Computed values

Nb4VRu5 [P4/mmm, no. 123] was studied in GGA-PBEsol, where its volume equals 15.0 Å³/atom.
Mo5WRu4 [P4/mmm] was studied in PET-OMat-S (machine-learned potential), where its ΔHf equals 0.23 eV atom⁻¹.